crystal; symmetry; functional; density of states within about 0.4 eV of the Fermi level [states/eV per atom]; spin polarisation near the Fermi level [%]; largest spin moment on one atom [μB]
H₆NaPrRu; F-43m, cubic; GAM; 0.856; 96.98; 2.178